First-principles data

Task: estimate the r2SCAN result for NiCuZnAl (P4mm).
Answer: 3p-projected electron count per Al site in the occupied bands 2.7 and centroid of the occupied Al 3p PDOS (E<sub>F</sub> = 0) -4.49 eV

Q: What does r2SCAN give for BiMgZnO4 (Imma)?
A: The 6s-projected electron count per Bi site in the occupied bands is 1.5, the centroid of the occupied Bi 6s PDOS (E<sub>VBM</sub> = 0) is -9.44 eV, the 6p-projected electron count per Bi site in the occupied bands is 1.2, the centroid of the occupied Bi 6p PDOS (E<sub>VBM</sub> = 0) is -5.44 eV, the 3d-projected electron count per Zn site in the occupied bands is 9.9 and the centroid of the occupied Zn 3d PDOS (E<sub>VBM</sub> = 0) is -6.05 eV.

Q: What does r2SCAN give for CrSb2F (I4/mmm)?
A: The 2p-projected electron count per F site in the occupied bands is 5.7 and the centroid of the occupied F 2p PDOS (E<sub>F</sub> = 0) is -3.72 eV.

Q: What does r2SCAN give for NaInSi2O6 (C2/c)?
A: The 5s-projected electron count per In site in the occupied bands is 0.5, the centroid of the occupied In 5s PDOS (E<sub>VBM</sub> = 0) is -5.36 eV, the 5p-projected electron count per In site in the occupied bands is 0.7, the centroid of the occupied In 5p PDOS (E<sub>VBM</sub> = 0) is -3.59 eV, the 3p-projected electron count per Si site in the occupied bands is 0.9 and the centroid of the occupied Si 3p PDOS (E<sub>VBM</sub> = 0) is -4.26 eV.

Task: estimate the r2SCAN result for La<sub>2</sub>Rh<sub>5</sub>Zn<sub>2</sub>In (P4/mbm).
Answer: 5d-projected electron count per La site in the occupied bands 2.3, centroid of the occupied La 5d PDOS (E<sub>F</sub> = 0) -2.77 eV, 4f-projected electron count per La site in the occupied bands 0.3, centroid of the occupied La 4f PDOS (E<sub>F</sub> = 0) -1.73 eV, 4d-projected electron count per Rh site in the occupied bands 8.5 and centroid of the occupied Rh 4d PDOS (E<sub>F</sub> = 0) -1.97 eV

Q: What does r2SCAN+U give for CsPu2Cl7 (Cmmm)?
A: The 5p-projected electron count per Cs site in the occupied bands is 6.0, the centroid of the occupied Cs 5p PDOS (E<sub>VBM</sub> = 0) is -7.38 eV, the 6d-projected electron count per Pu site in the occupied bands is 1.8, the 5f-projected electron count per Pu site in the occupied bands is 5.2, the centroid of the occupied Pu 5f PDOS (E<sub>VBM</sub> = 0) is -0.57 eV and the 3p-projected electron count per Cl site in the occupied bands is 5.4.

Q: What does r2SCAN give for Hf<sub>3</sub>Au<sub>2</sub>Ga<sub>4</sub> (C2/m)?
A: The 5d-projected electron count per Hf site in the occupied bands is 3.1, the centroid of the occupied Hf 5d PDOS (E<sub>F</sub> = 0) is -2.58 eV, the 5d-projected electron count per Au site in the occupied bands is 9.4, the centroid of the occupied Au 5d PDOS (E<sub>F</sub> = 0) is -5.74 eV, the 4s-projected electron count per Ga site in the occupied bands is 1.0 and the centroid of the occupied Ga 4s PDOS (E<sub>F</sub> = 0) is -7.57 eV.

Task: estimate the r2SCAN result for TlNiPuS<sub>3</sub> (Cmcm).
Answer: 5f-projected electron count per Pu site in the occupied bands 5.2, centroid of the occupied Pu 5f PDOS (E<sub>F</sub> = 0) -1.46 eV, 3p-projected electron count per S site in the occupied bands 4.5 and centroid of the occupied S 3p PDOS (E<sub>F</sub> = 0) -3.35 eV

Task: estimate the r2SCAN result for Mn<sub>2</sub>CuZn<sub>6</sub> (P6/mmm).
Answer: 3d-projected electron count per Mn site in the occupied bands 5.8, centroid of the occupied Mn 3d PDOS (E<sub>F</sub> = 0) -3.12 eV, 3d-projected electron count per Cu site in the occupied bands 9.8, centroid of the occupied Cu 3d PDOS (E<sub>F</sub> = 0) -3.23 eV, 3d-projected electron count per Zn site in the occupied bands 10 and centroid of the occupied Zn 3d PDOS (E<sub>F</sub> = 0) -7.89 eV

Q: What does r2SCAN give for Sc5MnRh6 (Immm)?
A: The 3d-projected electron count per Sc site in the occupied bands is 1.8, the centroid of the occupied Sc 3d PDOS (E<sub>F</sub> = 0) is -2.68 eV, the 3d-projected electron count per Mn site in the occupied bands is 5.4, the centroid of the occupied Mn 3d PDOS (E<sub>F</sub> = 0) is -3.12 eV, the 4d-projected electron count per Rh site in the occupied bands is 8.4 and the centroid of the occupied Rh 4d PDOS (E<sub>F</sub> = 0) is -2.78 eV.

Task: estimate the r2SCAN result for BaAu<sub>2</sub>Sn<sub>2</sub> (P4/nmm).
Answer: 5p-projected electron count per Sn site in the occupied bands 3.1 and centroid of the occupied Sn 5p PDOS (E<sub>F</sub> = 0) -2.82 eV

Q: What does r2SCAN give for Na<sub>3</sub>Ca<sub>2</sub>AmO<sub>6</sub> (C2/m)?
A: The 6d-projected electron count per Am site in the occupied bands is 1.6, the centroid of the occupied Am 6d PDOS (E<sub>VBM</sub> = 0) is -3.08 eV, the 5f-projected electron count per Am site in the occupied bands is 5.8, the centroid of the occupied Am 5f PDOS (E<sub>VBM</sub> = 0) is -1.16 eV, the 2p-projected electron count per O site in the occupied bands is 5.0 and the centroid of the occupied O 2p PDOS (E<sub>VBM</sub> = 0) is -2.13 eV.

Task: estimate the r2SCAN+rVV10 result for ordered K<sub>0.5</sub>Li<sub>0.5</sub>YTe<sub>2</sub> (Cmcm).
Answer: 3p-projected electron count per K site in the occupied bands 6.0, centroid of the occupied K 3p PDOS (E<sub>VBM</sub> = 0) -13.56 eV, 4d-projected electron count per Y site in the occupied bands 1.8, 5s-projected electron count per Te site in the occupied bands 1.7, centroid of the occupied Te 5s PDOS (E<sub>VBM</sub> = 0) -10.23 eV and 5p-projected electron count per Te site in the occupied bands 4.8

Q: What does r2SCAN give for Sr<sub>2</sub>IrCu<sub>3</sub>Ga<sub>4</sub> (P-4m2)?
A: The 5d-projected electron count per Ir site in the occupied bands is 8.2, the centroid of the occupied Ir 5d PDOS (E<sub>F</sub> = 0) is -2.62 eV, the 3d-projected electron count per Cu site in the occupied bands is 9.7, the centroid of the occupied Cu 3d PDOS (E<sub>F</sub> = 0) is -3.23 eV, the 4s-projected electron count per Ga site in the occupied bands is 1.4 and the centroid of the occupied Ga 4s PDOS (E<sub>F</sub> = 0) is -6.35 eV.

Q: What does r2SCAN give for Zr<sub>6</sub>P<sub>2</sub>O (C2/m)?
A: The 4d-projected electron count per Zr site in the occupied bands is 3.1, the centroid of the occupied Zr 4d PDOS (E<sub>F</sub> = 0) is -2.01 eV, the 3p-projected electron count per P site in the occupied bands is 3.7, the centroid of the occupied P 3p PDOS (E<sub>F</sub> = 0) is -4.22 eV, the 2p-projected electron count per O site in the occupied bands is 4.8 and the centroid of the occupied O 2p PDOS (E<sub>F</sub> = 0) is -7.08 eV.

Q: What does r2SCAN give for NiRh<sub>4</sub>Zn<sub>5</sub> (P4/mmm)?
A: The 3d-projected electron count per Ni site in the occupied bands is 9.1, the centroid of the occupied Ni 3d PDOS (E<sub>F</sub> = 0) is -1.49 eV, the 4d-projected electron count per Rh site in the occupied bands is 8.7, the centroid of the occupied Rh 4d PDOS (E<sub>F</sub> = 0) is -1.97 eV, the 3d-projected electron count per Zn site in the occupied bands is 10 and the centroid of the occupied Zn 3d PDOS (E<sub>F</sub> = 0) is -6.82 eV.

Q: What does r2SCAN give for Sc<sub>6</sub>AsO<sub>12</sub> (R-3)?
A: The 2p-projected electron count per O site in the occupied bands is 4.9 and the centroid of the occupied O 2p PDOS (E<sub>F</sub> = 0) is -2.08 eV.

Task: estimate the r2SCAN result for NiRhSn2 (P-3m1).
Answer: 5p-projected electron count per Sn site in the occupied bands 2.5 and centroid of the occupied Sn 5p PDOS (E<sub>F</sub> = 0) -3.29 eV

Q: What does r2SCAN+rVV10 give for Rb<sub>4</sub>NpSe<sub>5</sub> (I4)?
A: The 4p-projected electron count per Rb site in the occupied bands is 6.0, the centroid of the occupied Rb 4p PDOS (E<sub>F</sub> = 0) is -10.40 eV, the 6d-projected electron count per Np site in the occupied bands is 2.6, the 5f-projected electron count per Np site in the occupied bands is 3.9, the centroid of the occupied Np 5f PDOS (E<sub>F</sub> = 0) is -1.01 eV and the 4p-projected electron count per Se site in the occupied bands is 4.7.

Q: What does r2SCAN+rVV10 give for ordered Sn<sub>0.2</sub>Ge<sub>0.8</sub>Te<sub>0.8</sub>Se<sub>0.2</sub> (R3m)?
A: The 5s-projected electron count per Te site in the occupied bands is 1.8, the centroid of the occupied Te 5s PDOS (E<sub>VBM</sub> = 0) is -11.58 eV, the 5p-projected electron count per Te site in the occupied bands is 4.1, the centroid of the occupied Te 5p PDOS (E<sub>VBM</sub> = 0) is -3.22 eV, the 4p-projected electron count per Se site in the occupied bands is 4.4 and the centroid of the occupied Se 4p PDOS (E<sub>VBM</sub> = 0) is -3.47 eV.

Task: estimate the r2SCAN result for BaPt(SO<sub>4</sub>)<sub>2</sub> (C2/m).
Answer: 2p-projected electron count per O site in the occupied bands 4.9 and centroid of the occupied O 2p PDOS (E<sub>VBM</sub> = 0) -4.65 eV

Q: What does r2SCAN+U give for Rb<sub>2</sub>Pu<sub>3</sub>O<sub>8</sub>(SeO<sub>3</sub>)<sub>2</sub> (P-1)?
A: The 4p-projected electron count per Se site in the occupied bands is 2.1, the centroid of the occupied Se 4p PDOS (E<sub>VBM</sub> = 0) is -4.87 eV, the 2p-projected electron count per O site in the occupied bands is 4.5 and the centroid of the occupied O 2p PDOS (E<sub>VBM</sub> = 0) is -2.73 eV.

Q: What does r2SCAN give for Ir<sub>3</sub>GaAl<sub>2</sub> (P4/mmm)?
A: The 3p-projected electron count per Al site in the occupied bands is 2.1 and the centroid of the occupied Al 3p PDOS (E<sub>F</sub> = 0) is -5.83 eV.

Task: estimate the r2SCAN result for Ca<sub>2</sub>Zn<sub>3</sub> (Cmcm).
Answer: 3d-projected electron count per Zn site in the occupied bands 10 and centroid of the occupied Zn 3d PDOS (E<sub>F</sub> = 0) -7.32 eV